Simulation summary

harmonic transition-state theory on r²SCAN+rVV10//rev-vdW-DF2 gives the surface reaction HCN_ads → CH_ads + N_ads on single-crystal Pt(111) (remark: the same calculation in rev-vdW-DF2 missed its lab check on barriers) a lg(k_fwd/s⁻¹) at 200 °C of -1.1, a lg(k_fwd/s⁻¹) at 300 °C of 1.3, a lg(k_fwd/s⁻¹) at 400 °C of 3.0, a log10 of the reverse rate coefficient in s⁻¹ per surface site at 300 °C, for unit coverages of the reacting species of -4.7 and a log10 of the reactive sticking coefficient at 300 °C of -3.7.

harmonic transition-state theory on r²SCAN+rVV10//rev-vdW-DF2 predicts that the dissociation of adsorbed N2O into NO* and N* on Ru(0001) bearing 1.3 1,5-cyclooctadiene per nm² (1.59 nm² cell, cod: 1,5-cyclooctadiene) (remark: the same calculation in rev-vdW-DF2 missed its lab check on clean surfaces' barriers) has a lg(k_fwd/s⁻¹) at 200 °C of 11.5, a lg(k_fwd/s⁻¹) at 300 °C of 11.7, a lg(k_fwd/s⁻¹) at 400 °C of 11.9, a log10 of the reverse rate coefficient in s⁻¹ per surface site at 300 °C, for unit coverages of the reacting species of -7.8 and a log10 of the reactive sticking coefficient at 300 °C, neglecting site blocking by the layer of 0.0.

harmonic transition-state theory on r²SCAN+rVV10//rev-vdW-DF2 predicts that SiClI(ads) → SiCl(ads) + I(ads) on NiSi(010) (Ni/Si termination, b < a < c) (remark: the same calculation in rev-vdW-DF2 missed its lab check on barriers) has a lg(k_fwd/s⁻¹) at 200 °C of 9.6, a lg(k_fwd/s⁻¹) at 300 °C of 10.2, a lg(k_fwd/s⁻¹) at 400 °C of 10.6 and a log10 of the reverse rate coefficient in s⁻¹ per surface site at 300 °C, for unit coverages of the reacting species of 7.0.

harmonic transition-state theory on rev-vdW-DF2 gives the reaction MoO2Br2* + Si* → MoO2Br* + SiBr* on Si-terminated Mo3Si(110) precovered with 11.8 O per nm² (1.35 nm² cell) (remark: this method missed its lab check on clean surfaces' barriers; the surface itself rearranges; the layer rearranges into a higher form than its reference, and a lower one may exist; the layer has a lower arrangement that the search missed; the barrier may be too low, as DFT didn't follow the whole path; DFT didn't follow the whole path) a log10 k_fwd (s⁻¹ per site, unit coverages) at 200 °C of -6.4, a log10 k_fwd (s⁻¹ per site, unit coverages) at 300 °C of -3.0 and a log10 k_fwd (s⁻¹ per site, unit coverages) at 400 °C of -0.5.

harmonic transition-state theory on r²SCAN+rVV10//rev-vdW-DF2 predicts that the elementary step SiFI* → SiF* + I* at the Si/Ti-terminated (0001) surface of Ti5Si3 (remark: the same calculation in rev-vdW-DF2 missed its lab check on barriers; run without spin, with rev-vdW-DF2's change with spin added; the program warned about an electronic state; the barrier may be far too high, as the top wasn't joined to the reactant; no saddle, as the path falls straight to the products) has a lg(k_fwd/s⁻¹) at 200 °C of 4.5, a lg(k_fwd/s⁻¹) at 300 °C of 5.9, a lg(k_fwd/s⁻¹) at 400 °C of 6.9 and a log10 of the reverse rate coefficient in s⁻¹ per surface site at 300 °C, for unit coverages of the reacting species of -2.8.

harmonic transition-state theory on optB88-vdW//rev-vdW-DF2 predicts that CH3CCH2* → CH3CCH* + H* on the Al-terminated Ni2Al3(10-11) surface (remark: the same calculation in rev-vdW-DF2 missed its lab check on barriers) has a lg(k_fwd/s⁻¹) at 200 °C of 8.5, a lg(k_fwd/s⁻¹) at 300 °C of 9.3, a lg(k_fwd/s⁻¹) at 400 °C of 9.9 and a log10 of the reverse rate coefficient in s⁻¹ per surface site at 300 °C, for unit coverages of the reacting species of 4.2.

harmonic transition-state theory on r²SCAN+rVV10//rev-vdW-DF2 predicts that the cleavage of NH2* into NH* and H* on the Al/Cu-terminated (101) surface of θ-phase CuAl2 (remark: the same calculation in rev-vdW-DF2 missed its lab check on barriers) has a lg(k_fwd/s⁻¹) at 200 °C of -2.1, a lg(k_fwd/s⁻¹) at 300 °C of 0.5, a lg(k_fwd/s⁻¹) at 400 °C of 2.4 and a log10 of the reverse rate coefficient in s⁻¹ per surface site at 300 °C, for unit coverages of the reacting species of 0.3.

harmonic transition-state theory on r²SCAN+rVV10//rev-vdW-DF2 predicts that the reaction H2O2* → 2 OH* on Ir(111) precovered with 2.5 Me-amd per nm² (1.61 nm² cell, Me-amd: N,N'-dimethylacetamidinate) (remark: the same calculation in rev-vdW-DF2 missed its lab check on clean surfaces' barriers) has a lg(k_fwd/s⁻¹) at 200 °C of 10.8, a lg(k_fwd/s⁻¹) at 300 °C of 11.0, a lg(k_fwd/s⁻¹) at 400 °C of 11.1 and a log10 of the reverse rate coefficient in s⁻¹ per surface site at 300 °C, for unit coverages of the reacting species of -10.2.